Simulation summary

PBE predicts that O8RuTaZr2 [#44] (remark: doubtful: it includes the strain energy of another functional's geometry) has a ΔH_mix relative to ZrRuO4 (I41md) and ZrTaO4 (I41md) of -102.3 meV per atom.